amorphous InGaZnO4 of low density (4.75 g/cm³), O atom (bonded to 1 In and 2 Zn; 3.16 Å from the defect) at interstitial H (charge -1; as H on metal; nearest metals Zn at 1.7 Å, In at 2.2 Å, In at 2.2 Å, Ga at 2.9 Å and In at 3.3 Å) | r²SCAN (remark: such values missed their lab check; a learned potential made the glass; usually not the lowest form at this charge; includes a lasting rearrangement of the glass) | quadrupole coupling C_Q of ¹⁷O: 5.24 MHz | field-gradient asymmetry η: 0.23